| crystal | functional | remark | energy relative to the P21/c structure [meV/atom] |
|---|---|---|---|
| rutile HfO₂ | LAK | doubtful: it includes the strain energy of another functional's geometry | 7.48 |